{"compound": "KB₂BiO₆", "space_group": "No. 148", "system": "in the KB₂SbO₆ lattice", "method": "r2SCAN+D3(BJ)", "mean electronic relative permittivity": 3.423, "long-wavelength refractive index (mean over directions)": 1.850, "birefringence (extraordinary less ordinary index)": -0.337}
{"compound": "Sr₂BiSbO₆", "space_group": "No. 148", "method": "r²SCAN", "mean electronic relative permittivity": 4.598, "long-wavelength refractive index (mean over directions)": 2.144, "birefringence (extraordinary less ordinary index)": -0.081}